- (100)-oriented YRhAu2 surface in I-4m2, no. 119, t_film = 6.2 Å: r2SCAN D(E) averaged from about 0.2 eV below to about 0.2 eV above EF 0.568 states/eV per atom